Simulation summary

| compound | case | method | r(Mo–O_carboxyl) [Å] | minimum molybdenum–oxygen bond length to an OH ligand [Å] | longest Mo–OH bond length [Å] | shortest Mo–O(water) distance [Å] | longest Mo–O(H2O) bond [Å] |
|---|---|---|---|---|---|---|---|
| [Mo(C₂O₄)(OH)₂(H₂O)₂](aq) | distorted octahedral, triplet, ligand bound by 2 carboxyl O; ligand, in any protonation state: oxalate | B3LYP-D4/C-PCM with no outer waters | 2.070 | 1.896 | 1.909 | 2.170 | 2.257 |